Computed values

- HgAl2 (Fm-3m), on the lattice of AuAl2: HSE06 hybrid DFT lowest Γ-point phonon frequency excluding acoustic modes (imaginary reported as negative) 251.0 1/cm
- trigonal KNaAsH (P3m1), on the lattice of KNaPH: r2SCAN+D3(BJ)-ATM lowest Γ-point phonon frequency excluding acoustic modes (imaginary reported as negative) 66.88 1/cm, relative permittivity εr (electronic contribution, averaged over directions) 4.630, direction-averaged n(0) 2.152
- rhombohedral CsIrSe2 (cesium iridium selenide) (R3m): DFT (PBEsol) lowest Γ-point phonon frequency excluding acoustic modes (imaginary reported as negative) 62.43 1/cm
- tetragonal CsKRb2Mg4Bi4 (I4mm): HSE06 hybrid DFT lowest Γ-point phonon frequency excluding acoustic modes (imaginary reported as negative) 49.67 1/cm
- trigonal MgHgS2 (magnesium mercury sulfide) (P3m1), +0.75% uniaxial strain along [1-100]: PET-OMAD-S (machine-learned potential) lowest Γ-point phonon frequency excluding acoustic modes (imaginary reported as negative) 20.80 1/cm
- rhombohedral Mg2Zn3Se2Te3 (R3m): r2SCAN meta-GGA lowest Γ-point phonon frequency excluding acoustic modes (imaginary reported as negative) 29.34 1/cm, directionally averaged lattice thermal conductivity κL at 300 K 7.481 W m⁻¹ K⁻¹, in-plane (⊥ c) lattice thermal conductivity at 300 K 8.576 W m⁻¹ K⁻¹, isotopically pure lattice thermal conductivity κ_pure at 300 K, averaged over x, y and z 7.782 W m⁻¹ K⁻¹
- tetragonal Ba2ZrTiN4 (barium zirconium titanium nitride) (P4mm), -1.2% biaxial strain in the (001) plane: DFT-LDA lowest Γ-point phonon frequency excluding acoustic modes (imaginary reported as negative) 78.86 1/cm
- tetragonal SrHg2Sn2 intermetallic (I4/mmm): r2SCAN meta-GGA lowest Γ-point phonon frequency excluding acoustic modes (imaginary reported as negative) -33.12 1/cm
- orthorhombic CuBiHfS4 (copper bismuth hafnium sulfide) (Imma): PET-OMat-S (machine-learned potential) lowest Γ-point phonon frequency excluding acoustic modes (imaginary reported as negative) 38.31 1/cm
- BaZrO3 (I4/mcm): r2SCAN meta-GGA lowest Γ-point phonon frequency excluding acoustic modes (imaginary reported as negative) 24.80 1/cm, relative permittivity εr (electronic contribution, averaged over directions) 4.484, direction-averaged n(0) 2.118, linear birefringence (e-ray index minus o-ray index) 0.002 [experiment: BaZrO3 (Pm-3m): electronic permittivity 4]
- Ba5Ta4O15 (P-3m1): PET-OMat-S (machine-learned potential) lowest Γ-point phonon frequency excluding acoustic modes (imaginary reported as negative) 58.45 1/cm
- tetragonal ZrTiGe2Sb2 (P4mm): DFT (PBEsol) lowest Γ-point phonon frequency excluding acoustic modes (imaginary reported as negative) 100.4 1/cm, ρph(300 K) in the ab plane 16.69 μΩ·cm, e-ph resistivity at 300 K (I ∥ c) 65.58 μΩ·cm, electron-phonon coupling strength λ 0.300, electronic mean free path at T = 300 K 8.952 nm
- cubic Cs3TeH (Pm-3m): DFT (PBEsol) lowest Γ-point phonon frequency excluding acoustic modes (imaginary reported as negative) 27.58 1/cm
- scheelite-type scandium orthovanadate: r2SCAN meta-GGA lowest Γ-point phonon frequency excluding acoustic modes (imaginary reported as negative) 184.6 1/cm, relative permittivity εr (electronic contribution, averaged over directions) 5.529, direction-averaged n(0) 2.351, linear birefringence (e-ray index minus o-ray index) -0.165
- RuB (P-6m2): optB88-vdW lowest Γ-point phonon frequency excluding acoustic modes (imaginary reported as negative) 514.1 1/cm
- tetragonal GeSn3 (I-42d): r2SCAN meta-GGA lowest Γ-point phonon frequency excluding acoustic modes (imaginary reported as negative) 47.14 1/cm